First-principles data

When ordered Zr2Cu3Al0.5Ga0.5 in Fmm2 is calculated with AM05 (remark: doubtful: it includes the strain energy of another functional's geometry), the enthalpy of mixing ΔH_mix from the Fmmm end members Zr2Cu3Ga and Zr2Cu3Al is -0.357 meV atom⁻¹.